{"formula": "Ga4GeSiTe4", "sg": "P3m1", "xc": "HSE", "calculated band gap [eV]": 0.95}
{"formula": "ordered Cu2Te0.5Se2.5", "sg": "Pmmn", "xc": "r²SCAN", "calculated band gap [eV]": 0.00}
{"formula": "baria (BaO)", "sg": "Cmcm", "xc": "HSE06+D3", "calculated band gap [eV]": 3.80, "experimental value": "BaO (NaCl structure, Fm-3m): band gap = 3.98 eV (2 K, direct, at X)"}
{"formula": "IrGe4", "sg": "P3_121", "xc": "r²SCAN", "calculated band gap [eV]": 0.00}
{"formula": "KInTe2", "sg": "I4/mcm", "xc": "HSE", "calculated band gap [eV]": 1.72}
{"formula": "strontium dibromide (SrBr2)", "sg": "P-3m1", "xc": "HSE", "calculated band gap [eV]": 5.51}
{"formula": "beryllium silicon nitride (BeSiN2)", "sg": "P4_12_12", "xc": "HSE", "calculated band gap [eV]": 6.39}
{"formula": "Sr15LaAcHf15O48", "sg": "P1", "xc": "r2SCAN0", "calculated band gap [eV]": 6.76}
{"formula": "Cs2Pt3Ge3", "sg": "Cmcm", "xc": "r²SCAN", "calculated band gap [eV]": 0.00}
{"formula": "BaBiMn3AlO7", "sg": "P31c", "xc": "HSE", "calculated band gap [eV]": 3.25}
{"formula": "NaLaCuH5", "sg": "Ama2", "xc": "HSE", "calculated band gap [eV]": 1.52}
{"formula": "MgVO3", "sg": "P-1", "xc": "HSE", "calculated band gap [eV]": 3.01}